DFT results

Task: estimate the HSE06+D3(BJ) result for In3Ga5Se4S4 in P1.
Answer: computed widest DOS gap near the Fermi level E<sub>F</sub> 1.363 eV and computed electronic gap between occupied and empty levels 1.363 eV

Task: estimate the r²SCAN result for a neutral Se interstitial in Bi2Se3 in R-3c (30-atom cell).
Answer: computed widest DOS gap near the Fermi level E<sub>F</sub> 0.962 eV and computed electronic gap between occupied and empty levels 0.962 eV
When undoped Bi2Se3 (tetradymite, R-3m) is measured, the band gap is 0.27 eV (298 K).